Simulation summary

With DD-PBE0 on HSE06 geometries, we obtain for an Ag dopant on a Si site in 4H-silicon carbide (4H polytype, charge -1, spin 1, on the hexagonal site of Si, about C3v symmetry) a total net spin on silver atoms of 0.35 electrons, a total net spin on carbon atoms of 1.50 electrons and a total net spin on silicon atoms of 0.15 electrons.